According to ωB97M-V//PBE0-D3(BJ), the gas-phase reaction BiH2(OEt) → BiH2(OH) + C2H4 (remark: not checked against measurements) has an enthalpy of reaction at 298 K of 61.7 kJ mol⁻¹, a ΔG (298 K, 1 bar) of 15 kJ mol⁻¹, a ΔG (500 K, 1 bar) of -18 kJ mol⁻¹ and a ΔG (700 K, 1 bar) of -51 kJ mol⁻¹.
At the ωB97M-V//ωB97X-D3(BJ) level, the bimolecular gas-phase insertion step SiCl2 + HfCl4 → Hf(SiCl3)Cl3 (remark: this method missed its lab check on transition metals' reaction enthalpies; the bond is only partly broken in the product) shows a ΔH_rxn at 298 K of -31.3 kJ mol⁻¹, a reaction Gibbs energy Δ_rG at 100 °C and 1 bar of 28.2 kJ mol⁻¹, a reaction Gibbs energy Δ_rG at 200 °C and 1 bar of 45.2 kJ mol⁻¹, a reaction Gibbs energy Δ_rG at 300 °C and 1 bar of 62.0 kJ mol⁻¹ and a reaction Gibbs energy Δ_rG at 400 °C and 1 bar of 78.8 kJ mol⁻¹.